At the r2SCAN level, AuCuPdZr (space group Pmmm, #47) shows a density of electronic states g(E) within roughly 0.2 eV on either side of the Fermi level of 1.020 states/eV per atom and a mean carrier speed at the Fermi energy of 2.991 10⁵ m/s. At the LDA level, PtTe (space group R-3m, #166) (-2.4% uniaxial strain along [1-100]) shows a density of electronic states g(E) within roughly 0.2 eV on either side of the Fermi level of 0.471 states/eV per atom and a mean carrier speed at the Fermi energy of 7.847 10⁵ m/s. At the HSE06 level, Ag2LaY (space group Fm-3m, #225) shows a density of electronic states g(E) within roughly 0.2 eV on either side of the Fermi level of 0.526 states/eV per atom and a mean carrier speed at the Fermi energy of 4.934 10⁵ m/s. At the N12 level, Ag2Pd3Zn (space group P4/mmm) shows a density of electronic states g(E) within roughly 0.2 eV on either side of the Fermi level of 0.290 states/eV per atom. At the LDA (VWN) level, In4LaCd (space group P4/mmm) shows a density of electronic states g(E) within roughly 0.2 eV on either side of the Fermi level of 0.593 states/eV per atom. At the revTPSS level, Al5Ru3 (space group Cmm2, #35) shows a density of electronic states g(E) within roughly 0.2 eV on either side of the Fermi level of 0.296 states/eV per atom. At the r2SCAN+SOC level, AgSbSn (space group Amm2, #38) shows a density of electronic states g(E) within roughly 0.2 eV on either side of the Fermi level of 0.374 states/eV per atom and a mean carrier speed at the Fermi energy of 9.587 10⁵ m/s. At the WC level, Al2InP2Sb (space group P3m1, #156) shows a density of electronic states g(E) within roughly 0.2 eV on either side of the Fermi level of 0.157 states/eV per atom. According to PBEsol, Ag2Ge2LaSr (space group P-3m1, #164) has a density of electronic states g(E) within roughly 0.2 eV on either side of the Fermi level of 0.652 states/eV per atom, a Voigt–Reuss–Hill shear modulus of 29.69 GPa, an E_VRH of 76.36 GPa, an elastic tensor component C11 of 125.1 GPa, an elastic tensor component C12 of 39.62 GPa and an elastic tensor component C13 of 47.27 GPa. According to HSE06, Cu4GeMg2Zr (space group P4/mmm, #123) has a density of electronic states g(E) within roughly 0.2 eV on either side of the Fermi level of 0.301 states/eV per atom. According to r2SCAN, B2Co2Tb (space group I4/mmm, #139) (remark: not the ground state) has a density of electronic states g(E) within roughly 0.2 eV on either side of the Fermi level of 0.979 states/eV per atom, a spin polarisation near the Fermi level of -66.36 % and a maximum local spin moment of 6.082 Bohr magnetons. According to PBEsol, CaGeRh3Sn (space group P-6m2, #187) (remark: doubtful) has a density of electronic states g(E) within roughly 0.2 eV on either side of the Fermi level of 0.348 states/eV per atom. According to AM05, Ta5Mo3 (space group Cmmm) has a density of electronic states g(E) within roughly 0.2 eV on either side of the Fermi level of 0.846 states/eV per atom. At the LDA level, In3AlSe6 (space group R3) (-1.5% biaxial strain in the (0001) plane) shows a density of electronic states g(E) within roughly 0.2 eV on either side of the Fermi level of 0.112 states/eV per atom. At the LDA level, BaCu3O4 (space group Cmmm, #65) (+4.5% uniaxial strain along [001]) shows a density of electronic states g(E) within roughly 0.2 eV on either side of the Fermi level of 0.398 states/eV per atom and a maximum local spin moment of 0.000 Bohr magnetons. At the HSE06 level, Sc2PN (space group P4/mmm) (at 1.5 GPa) shows a density of electronic states g(E) within roughly 0.2 eV on either side of the Fermi level of 0.038 states/eV per atom. According to r2SCAN, Cu5NiPt2 (space group I4/mmm, #139) (+1% biaxial strain in the (100) plane) (remark: doubtful: the average over energy may be far from the value at the Fermi level itself, and can even change the other way) has a density of electronic states g(E) within roughly 0.2 eV on either side of the Fermi level of 0.664 states/eV per atom. According to optB88-vdW, CoNiZr2 (space group P21/m, #11) has a density of electronic states g(E) within roughly 0.2 eV on either side of the Fermi level of 0.844 states/eV per atom. At the PBEsol+SOC level, CeCuSeTe (space group R-3m, #166) shows a density of electronic states g(E) within roughly 0.2 eV on either side of the Fermi level of 2.342 states/eV per atom, a maximum local spin moment of 0.748 Bohr magnetons and a largest orbital moment magnitude on any atom of 1.074 Bohr magnetons. At the HSE03 level, C4HfMoSi2 (space group P3m1, #156) (-2% biaxial strain in the (0001) plane) (remark: doubtful: the average over energy may be far from the value at the Fermi level itself, and can even change the other way) shows a density of electronic states g(E) within roughly 0.2 eV on either side of the Fermi level of 0.392 states/eV per atom. According to WC, In2SbTe (space group P4/mmm, #123) (on the lattice of Sc2SbTe) has a density of electronic states g(E) within roughly 0.2 eV on either side of the Fermi level of 0.266 states/eV per atom and a mean carrier speed at the Fermi energy of 11.64 10⁵ m/s. At the SCAN level, MgSc3Ru2 (space group P4/mmm) shows a density of electronic states g(E) within roughly 0.2 eV on either side of the Fermi level of 0.609 states/eV per atom. According to LDA, AsIPb2 (space group R-3m, #166) has a density of electronic states g(E) within roughly 0.2 eV on either side of the Fermi level of 0.075 states/eV per atom. At the r2SCAN level, AgAuPd2 (space group P2/m, #10) shows a density of electronic states g(E) within roughly 0.2 eV on either side of the Fermi level of 0.519 states/eV per atom and a mean carrier speed at the Fermi energy of 5.233 10⁵ m/s. At the r2SCAN level, Sn3Te (space group P4/mmm, #123) (remark: doubtful) shows a density of electronic states g(E) within roughly 0.2 eV on either side of the Fermi level of 0.446 states/eV per atom and a mean carrier speed at the Fermi energy of 8.206 10⁵ m/s. According to PBEsol, MoZr5 (space group Cmmm, #65) has a density of electronic states g(E) within roughly 0.2 eV on either side of the Fermi level of 1.293 states/eV per atom, a Voigt–Reuss–Hill shear modulus of 35.12 GPa, an E_VRH of 94.70 GPa, a Poisson's ratio (Hill) of 0.348, a polycrystalline longitudinal elastic wave velocity vl of 4.546 km/s and a shear sound speed (polycrystalline) of 2.193 km/s. At the PBEsol level, A15 Nb3Si (space group Pm-3n, #223) shows a density of electronic states g(E) within roughly 0.2 eV on either side of the Fermi level of 1.300 states/eV per atom. At the LDA level, Al5Ir4Pt (space group P4/mmm, #123) shows a density of electronic states g(E) within roughly 0.2 eV on either side of the Fermi level of 0.213 states/eV per atom. According to HISS, Ru3W5 (space group P-4m2, #115) (remark: doubtful) has a density of electronic states g(E) within roughly 0.2 eV on either side of the Fermi level of 0.667 states/eV per atom. According to r2SCAN, Cu3GeMg3 (space group R-3m, #166) has a density of electronic states g(E) within roughly 0.2 eV on either side of the Fermi level of 0.315 states/eV per atom. At the PBEsol+SOC level, TaNb2Au3 (space group P4/mmm) (on the lattice of TaNb2Rh3) shows a density of electronic states g(E) within roughly 0.2 eV on either side of the Fermi level of 0.626 states/eV per atom. At the HSE12s level, CrMoV2 (space group F-43m, #216) (-1.5% biaxial strain in the (001) plane) shows a density of electronic states g(E) within roughly 0.2 eV on either side of the Fermi level of 0.722 states/eV per atom, a mean carrier speed at the Fermi energy of 5.740 10⁵ m/s, a total energy per atom referenced to zero strain of 5.633 meV atom⁻¹ and an average in-plane stress (tensile positive) of -5.883 GPa.